First-principles data

[DD-PBE0 on HSE06 geometries] HfO2 (Pca21), N on O's site, charge +2, spin 1/2, on the O site with 3 Hf at a mean 2.10 Å, about C1 symmetry, nucleus: Hf with 6 O at 1.99 to 2.28 Å and 1 N at 2.10 Å, 2.1 Å from the atom with the most spin (remark: the electron may be partly the host's own; the isotropic part lacks core polarization): isotropic hyperfine coupling constant of ¹⁷⁷Hf = -15.1 MHz, ¹⁷⁷Hf anisotropic hyperfine parameter b (A∥ = a + 2b) = 2.11 MHz